DFT results

Compound, Symmetry, Case, Functional, Result, experiment
ordered BaHf0.25Zr0.75O3, Im-3m, biaxially strained by +1% in the (001) plane, LDA, mass per unit volume 6.820 g/cm^3; average distance from each atom to its closest neighbor 2.250 Å; shortest bond length from O to its first coordination sphere 2.055 Å; maximum distance from O to its first-shell neighbors 2.109 Å; (001) out-of-plane strain -0.484 %, -
NbW3, Pm-3m, -, GGA-PBEsol, mass per unit volume 16.22 g/cm^3; average distance from each atom to its closest neighbor 2.857 Å; a 4.040 Å; average nearest-neighbor distance at the 12-coordinate W site 2.857 Å, -
Sr2TiIrO6, I4/m, -, GGA-PBE, mass per unit volume 6.876 g/cm^3; average distance from each atom to its closest neighbor 2.105 Å; a 5.579 Å; cell length c 7.934 Å; average nearest-neighbor distance at the 6-coordinate Ir site 2.004 Å, -
MgZnSe2, R3m, -, GGA-PBEsol, mass per unit volume 4.242 g/cm^3; average distance from each atom to its closest neighbor 2.482 Å; a 4.082 Å; cell length c 40.29 Å; average nearest-neighbor distance at the 4-coordinate Se site 2.507 Å, -
HfSe2, P4_2/nmc, -, LDA, mass per unit volume 8.312 g/cm^3; average distance from each atom to its closest neighbor 2.629 Å; a 4.519 Å; cell length c 6.583 Å; average nearest-neighbor distance at the 10-coordinate Se site 3.081 Å, HfSe2 (P-3m1): density = 7.46 g/cm³
YCu2Lu, Fm-3m, -, GGA-PBEsol, mass per unit volume 8.396 g/cm^3; average distance from each atom to its closest neighbor 2.928 Å; a 6.763 Å; average nearest-neighbor distance at the 8-coordinate Lu site 2.928 Å, -
BaSrZr2O6, Fm-3m, -, r²SCAN, mass per unit volume 5.734 g/cm^3; average distance from each atom to its closest neighbor 2.262 Å; a 8.354 Å; average nearest-neighbor distance at the 12-coordinate Sr site 2.954 Å, -
Sr2TaO2S2, Imm2, -, GGA-PBE, mass per unit volume 5.375 g/cm^3; average distance from each atom to its closest neighbor 2.348 Å; a 4.064 Å; unit-cell parameter b 4.782 Å; cell length c 14.38 Å; average nearest-neighbor distance at the 3-coordinate Ta site 2.003 Å, -